{"formula": "GdTaO4", "sg": "P2/c", "case": "(010) surface", "xc": "r²SCAN", "ionisation energy [eV]": 7.64}
{"formula": "Nd4Cu2O7", "sg": "C2/m", "case": "(001) slab", "xc": "r2SCAN+U+rVV10", "surface energy per unit area [J/m2]": 1.17}
{"formula": "Y4Zn3Ga", "sg": "Pmm2", "xc": "r²SCAN", "density [g cm⁻³]": 5.49, "formation energy with respect to competing phases [meV/atom]": 30, "atomization energy per atom [eV per atom]": 3.42, "total DOS at the Fermi energy [per eV per atom]": 0.75}
{"formula": "Cs2TlMgBr6", "sg": "Fm-3m", "xc": "r2SCAN+rVV10", "formation energy with respect to competing phases [meV/atom]": 62}
{"formula": "Pd2Al", "sg": "Pnma", "xc": "r2SCAN, for the best-conducting or the mean polarisation", "remark": "above a zero of ε1 at 4.18 eV that is too damped to count", "energy of the first plasmon for the polarisation of highest conductivity or averaged over polarisations [eV]": 15.68}
{"formula": "ferroelectric orthorhombic ZrO2", "observed": "ZrO2 (phase not stated): density = 5.73 g/cm³ (given as specific gravity), cohesive energy = 7.6 eV per atom", "xc": "r2SCAN+rVV10", "density [g cm⁻³]": 6.03, "formation energy with respect to competing phases [meV/atom]": 11, "atomization energy per atom [eV per atom]": 7.68}
{"formula": "CuMg14CdO16", "sg": "Pmmm", "xc": "harmonic phonons (r2SCAN+U, with PBEsol+U's Born charges)", "softest zone-centre optic mode frequency (r²SCAN+U, negative when imaginary) [cm^-1]": 127, "r2SCAN+U maximum zone-center phonon frequency without the nonanalytic correction [cm^-1]": 649, "lowest vibrational frequency among modes that double the unit cell (r2SCAN with Hubbard U, negative for an unstable mode) [cm^-1]": 91, "lowest phonon frequency ω_min in r2SCAN+U (negative if imaginary, otherwise set to 0) [cm^-1]": 0, "maximum phonon frequency (r2SCAN+U) [cm^-1]": 700, "r²SCAN+U mean phonon frequency ⟨ω⟩ [cm^-1]": 374}
{"formula": "Ca2CdSb2", "sg": "Pnma", "xc": "HSE06+D3", "magnetic moment per atom [μB/atom]": 0.00}
{"formula": "SrIr2O6", "sg": "P-31m", "case": "(10-11) slab", "xc": "r²SCAN", "surface energy per unit area [J/m2]": 0.87}
{"formula": "La2Ni2Au", "sg": "Cmmm", "xc": "r²SCAN", "phonon-limited resistivity along the most conductive direction at 300 K [micro-ohm cm]": 31.88}
{"formula": "Pb(OH)Br", "sg": "C2/m", "xc": "r2SCAN+rVV10", "shear elastic modulus [GPa]": 15, "tensile modulus [GPa]": 39}
{"formula": "BaLa2O4", "sg": "Cmce", "case": "(100) slab", "xc": "r²SCAN", "surface energy per unit area [J/m2]": 0.39}